Simulation summary

r²SCAN+rVV10 predicts that lone K adatom on a suspended h-BN sheet, one layer thick, with a tetravacancy of one N and its three neighbours, its 6 edge atoms each saturated with one H (adatom at its binding site) (remark: this method missed its lab check) has a vertical distance from the sheet midplane of 3.17 Å. r²SCAN+rVV10 gives H2S on a (2×1)-O overlayer at threefold hollows on Mo(110), θ_O = 1/2 ML (molecular adsorption, coverage 0.89 nm⁻²) (remark: at best metastable, as a reacted form is lower in r2SCAN+rVV10) a surface distortion energy of 0.14 eV, a distortion energy of the adsorbate, E_dist,ads of 0.01 eV, an interaction energy (E_int) of the distorted fragments, adsorbate and surface of -0.95 eV, a non-local van der Waals contribution to the adsorption energy of -0.24 eV, a change in zero-point energy upon adsorption of 0.08 eV and a harmonic wavenumber of the highest-frequency adsorbate mode of 2626 cm⁻¹. r²SCAN+SOC + Boltzmann transport with a constant mean free path predicts that orthorhombic GeNV3 (Cmcm, orthorhombic) (r2SCAN-relaxed structure, a < c < b) (remark: the same calculation in r2SCAN missed its lab check; a lower, magnetic state may exist; a component's sign depends on the scattering that is assumed) has a weak-field ordinary Hall coefficient at 295 K with the magnetic field along the a axis of 0.454 ×10⁻¹⁰ m³/C, an ordinary Hall coefficient R0 at 295 K in a weak field parallel to b (negative for electron-like carriers) of -0.859 ×10⁻¹⁰ m³/C, an ordinary Hall resistivity per unit field ρH/B at 295 K for weak B along c (negative for electron-like conduction) of -3.18 ×10⁻¹⁰ m³/C and an ordinary ⟨RH⟩ (295 K, B → 0, orientation average) of -1.19 ×10⁻¹⁰ m³/C. PBEsol gives the step running along the [011] direction on the (100) facet of cubic rhodium (Fm-3m, cubic) (mean for Rh atoms coordinated by 8 atoms within 3.20 Å, non-reconstructed (7 -1 1) vicinal with single-height steps separating terraces of width 9.3 Å) an outward displacement from the bulk position normal to the vicinal surface of -0.09 Å, a mean signed deviation of bond lengths from their bulk values of -1.2 % and an εd − EF (occupied states only) of -2.42 eV. r²SCAN+rVV10 gives the reaction MoO2Cl2 → MoO2Cl* + Cl* at a full inhibitor layer of aniline (bound by aniline → C6H6N* + ½ H2; 2.0 per nm²) on bare (110) face of tungsten (1.48 nm² of surface per supercell) (remark: an unconfirmed saddle) a transition-state Bader charge of the reacting Mo atom of 1.20 e and a transition-state Bader charge of the reacting Cl atom of -0.66 e. r2SCAN gives an O atom (bonded to 1 Ga and 2 Zn at 1.84 to 1.92 Å) in amorphous In-Ga-Zn oxide (In:Ga:Zn = 1:1:2) (defect-free, quenched sample 5) (remark: such values missed their lab check; a learned potential made the glass) an electric quadrupole coupling constant C_Q of the O-17 nucleus of 5.43 MHz and an electric-field-gradient (EFG) asymmetry η of 0.39. HSE06 gives orthorhombic B2NiW2 (Immm, orthorhombic) (structure optimized with r2SCAN, axes chosen so that c > b > a) a product of bulk resistivity and electron mean free path for current along a, with constant mean free path of 17.8 ×10⁻¹⁶ Ω m², a product of bulk resistivity and electron mean free path for current along b, with constant mean free path of 20.7 ×10⁻¹⁶ Ω m², a c-axis ρ₀λ figure of merit in the constant-mean-free-path approximation of 19.8 ×10⁻¹⁶ Ω m² and a ρλ product (constant mean free path, from the direction-averaged conductivity) of 19.3 ×10⁻¹⁶ Ω m². r²SCAN+rVV10 predicts that Te in place of Hf at the 180° domain wall on (010) in polar orthorhombic (Pca21) Hf0.5Zr0.5O2 (with the tetragonal pattern reversed and the polar layers in register, which is locally Pbca, cations ordered in planes that alternate along c, charge 0, defect at (0, 0, 0) of the non-polar parent's cell, one defect per 53 Å² of wall, wall moving with oxygen crossing the cation plane) (remark: not checked against measurements) has an energy barrier for the DW to step through the point defect, easy direction of motion of 0.754 eV, a barrier to the wall stepping through the defect in the less favourable direction of 0.923 eV, a highest overall energy barrier for domain-wall motion past the defect in the easier direction of 0.914 eV, an overall migration barrier of the domain wall past the defect in the harder direction of 0.943 eV and a DW migration barrier, defect-free, same wall area of 0.743 eV. r²SCAN+rVV10 gives the etch step (*O)SiF3 + NH3(g) → *OH + SiF3(NH2)(g) (NH3 breaking the last Si-O back bond; once the site has reacted with 2 HF) on a-SiO2 (4.1 OH/nm²) (initial coordination shell of the reacting Si: 3 F at 1.56, 1.57 and 1.57 Å plus 1 O at 1.60 Å, scissile bond 1.60 Å, supercell area 1.45 nm²) (remark: not checked against measurements; one patch of a glass that a learned potential made; one site of one small amorphous model; the surface is metastable, as it has a lower form) an adsorption energy E_ads before reaction (negative = exothermic) of -0.96 eV, an E(separated products) − E(separated reactants) of 0.56 eV, a ΔE_rxn from isolated reactants to adsorbed products (before desorption) of 0.03 eV and an E_des of the gaseous product of 0.53 eV. scalar-relativistic r²SCAN gives the Zr–Xe pair (neutral atoms, isolated) (lowest electronic state found, classical scattering, repulsive part of the potential, Zr projectile on a stationary Xe target, lab-frame energy) (remark: not checked against measurements) a −(1/N)(dE/dx)_n at E = 169 eV of 490 eV Å², a −(1/N)(dE/dx)_n at E = 508 eV of 894 eV Å², a −(1/N)(dE/dx)_n at E = 1695 eV of 1580 eV Å² and a −(1/N)(dE/dx)_n at E = 5084 eV of 2540 eV Å². PBE0-D3(BJ)//ωB97X-D3(BJ) gives the gas-phase silylation MoHCp(CO)3 + SiH4 → Mo(SiH3)Cp(CO)3 + H2 (remark: not checked against measurements) an enthalpy of reaction at 298 K of -34.8 kJ/mol. LC-ωPBE-D3(BJ)/SMD//B3LYP-D4 gives the aqueous reaction SiF4 + H2O2 → HF + SiF3(OOH) (undissociated molecules at 1 mol/L in pure water, no explicit solvent) (remark: checked against only a few measurements; the continuum hydrates HF too weakly) a G(products) − G(reactants) at 25 °C of 54.1 kJ/mol. RPBE//rev-vdW-DF2 gives *SiClN(CH3)2 → *SiN(CH3)2 + *Cl on t-MoSi2(112) (tetragonal phase, Si-terminated) (remark: not checked against measurements) a reaction energy E_rxn, non-interacting separate adsorbates of -0.19 eV. RPBE//rev-vdW-DF2 predicts that CHNH(a) → CNH(a) + H(a) on NiAl(110)-Al/Ni has a reaction barrier measured from the adsorbed reactant of 1.10 eV. harmonic transition-state theory on RPBE//rev-vdW-DF2 predicts that the elementary step CH3CH2CH2CH2* + * → CH3CH2CH2CH* + H* on Pt(111) has a base-10 logarithm of the forward reaction rate constant in s⁻¹ at 200 °C of 5.7, a base-10 logarithm of the forward reaction rate constant in s⁻¹ at 300 °C of 7.0, a base-10 logarithm of the forward reaction rate constant in s⁻¹ at 400 °C of 7.9 and a log₁₀(k_−1/s⁻¹), reverse step, per site with θ = 1 for each reacting adsorbate, T = 300 °C of 6.5. r²SCAN+rVV10 predicts that a polar Pca2_1 HfO2(001) slab between the C faces of two TaC(111) electrodes shorted together (8 cation planes thick, rock-salt TaC strained to fit the film, single domain, polarization counted from cubic fluorite, at the interface that the polarization points toward) (remark: not checked against measurements; an electrode reconstructed; an interface reacted; the film reconstructed here) has an out-of-plane separation Δz between the film's outermost cations and the electrode's terminating plane of 1.90 Å, a rumpling of the electrode's first atomic plane of 0.38 Å, a Bader charge per unit area of the electrode half nearer the interface of -2.40 e/nm², an average Bader charge of the film's outermost O atoms of -1.25 e and a max. height of film O above the film's terminating cation layer of 0.74 Å. harmonic transition-state theory on RPBE//rev-vdW-DF2 predicts that Al(C2H5)3* → Al(C2H5)2* + C2H5* on Al-terminated θ-CuAl2(001) (remark: the saddle has no imaginary mode on a rigid slab) has a base-10 logarithm of the forward reaction rate constant in s⁻¹ at 200 °C of 8.6, a base-10 logarithm of the forward reaction rate constant in s⁻¹ at 300 °C of 9.1, a base-10 logarithm of the forward reaction rate constant in s⁻¹ at 400 °C of 9.5, a log₁₀(k_−1/s⁻¹), reverse step, per site with θ = 1 for each reacting adsorbate, T = 300 °C of 6.6 and a common logarithm of the reaction probability per molecule striking the surface from the gas at 300 °C of -9.2. DLPNO-CCSD(T)/CBS//B3LYP-D4 plus ωB97M-V/SMD solvation gives the aqueous-phase reaction between HF and InCl2(NH2)(H2O) forming NH3 and InFCl2(H2O) (1 mol dm⁻³ in pure water, undissociated forms, no explicit solvent) (remark: checked against only a few measurements; the continuum hydrates HF too weakly) a G(products) − G(reactants) at 25 °C of 10.8 kJ/mol. r²SCAN+rVV10 predicts that Mo/h-BN free-standing monolayer with a pentagon-heptagon grain boundary, tilt angle 21.8°, homoelemental N-N bonds (one Mo atom) (as adsorbed, incident from above, supercell with 96 atoms in the sheet) (remark: the cell has a second, opposite boundary) has a highest occupied eigenvalue aligned to the electrostatic vacuum potential on the atom's side of -4.54 eV and a LUMO level, with the atom-side vacuum level as zero of -2.15 eV. ωB97M-V//ωB97X-D3(BJ) predicts that gaseous PO2I (name: iododioxophosphorus) has an I 5p AO contribution to the ionized MO (vertical ionization) of 87 %, an O 2p AO contribution to the ionized MO (vertical ionization) of 12 % and a hole-orbital RMS radius (vertical ionisation) of 1.7 Å. r2SCAN gives a Zn atom (bonded to 4 O; 3.41 Å from the defect) at interstitial H (charge -1; as a hydroxyl; nearest metals Zn at 2.3 Å, Ga at 2.5 Å, Zn at 2.8 Å, Ga at 2.9 Å and Ga at 3.2 Å) in amorphous InGaZnO4 (remark: such values missed their lab check; a learned potential made the glass; it may ionize in a larger cell; metals trap two of the electrons, and in HSE06 such forms are almost never as stable as charge +1; includes a lasting rearrangement of the glass) a ⁶⁷Zn quadrupole coupling constant (C_Q) of 31.7 MHz and an electric-field-gradient (EFG) asymmetry η of 0.78. r²SCAN on r²SCAN+rVV10 geometries predicts that a C atom (in CHO2; bonded to H and 2 O) of reacted HCOOH (split into CHO2 (on Ti) and H (on N)) on clean TiN(100) surface (coverage = 0.86/nm2) (remark: other products may be lower) has a Bader atomic charge q(C) in the electronic ground state of 1.65 e, an atoms-in-molecules (AIM) charge on C with the core vacancy present and its charge counted of 0.34 e and an adsorbate Bader electron gain in the core-hole state (overstates charge transfer) of 1.00. r²SCAN+rVV10 predicts that the reaction N-H* + Hf(OiPr)4 → N-Hf(OiPr)3* + iPrOH (Hf(OiPr)4 = tetraisopropoxohafnium) at a full inhibitor layer of acetic acid (bound by AcOH + NH2* → C2H3O2* + NH3; 4.3 per nm²) on amorphous Si3N4 with 4.3 NH2 and 4.3 NH per nm² (1.16 nm² cell) (remark: one patch of a glass that a learned potential made; the slab has a lower form) has a H–O distance between the reacting atoms in the transition state of 1.20 Å, a Hf–N distance between the reacting atoms in the transition state of 2.48 Å, a N–H distance between the reacting atoms in the transition state of 1.32 Å and a Hf–O distance between the reacting atoms in the transition state of 2.15 Å. non-spin-polarized r²SCAN+rVV10//rev-vdW-DF2 gives the reaction CH2C(O)CHC(O)O* → CH2C(O)CHCO* + O* on Cu(111) (remark: the same calculation in rev-vdW-DF2 missed its lab check; these minima needn't be the lowest) an Ea (forward, from the last local minimum before the TS) of 1.300 eV and a reverse activation energy relative to the adjacent product-side local minimum of 0.212 eV.